DFT results

Within rev-vdW-DF2, the band of the Ge-Si stretch of SiH bonded to two Cl and Ge (mixed with the skeletal bend at SiH bonded to two Cl and Ge; one mode per cell) at the reacting site after the step SiH2Cl2(g) → SiHCl2* + H* (at neighbouring atoms of two dimers in one row (bare Ge and bare Ge)) on bare silicon (001) surface with a 2×1 reconstruction (lateral cell size 2.4 nm²) (remark: not checked against measurements; the product may have lower forms) is found to have an IIR per cell (E ⊥ surface) of 0.1 km/mol.